DFT results

Calculations on Si: the Si(001) surface with 1 B and 1 C added, structure d35f0c with PBEsol yield an energy difference ΔE with respect to the starting configuration of -0.50 eV.